With r²SCAN+D3(BJ), we obtain for orthorhombic InSbS3 (Cmc21) a lowest optical phonon at the zone centre (negative if imaginary) of 29.86 cm⁻¹.

Calculations on rhombohedral Cd4SnSSe4 (R3m) with PET-MAD-S 1.6 (machine-learned potential) yield a lowest optical phonon at the zone centre (negative if imaginary) of 38.24 cm⁻¹.

With HSE06, we obtain for tetragonal Ti2Ni (I4/mmm) (constrained to the Ti2Pd lattice) a lowest optical phonon at the zone centre (negative if imaginary) of 132.2 cm⁻¹.

Calculations on orthorhombic strontium gallate (Pnma) (constrained to the SrAl2O4 lattice) with PBEsol yield a lowest optical phonon at the zone centre (negative if imaginary) of 101.3 cm⁻¹.